Calculated properties

Q: What does r2SCAN with HSE06 band edges give for a F_Se center in HgGa₄P₄Se (R3m, no. 160)?
A: The (+/-) transition level above the valence band is 0.62 eV and the (+/-) transition level below the conduction band is 1.01 eV.

Q: What does DFT-r2SCAN give for V migration by the interstitial mechanism in SiC (P63mc) (4H, charge +2, unpaired electrons: 3)?
A: The migration energy for two-dimensional diffusion in the (0 0 1) plane is 3.33 eV and the upper limit on E_mig for 3D diffusion is 4.13 eV.